Compound; Symmetry; System; Method; Cell spin magnetic moment [Bohr magnetons]; Maximum local spin moment [Bohr magnetons]
CuAlF6; R-3; neutral Cu-site vacancy (V(Cu)), 32 atoms per supercell; r²SCAN; 9; 1.198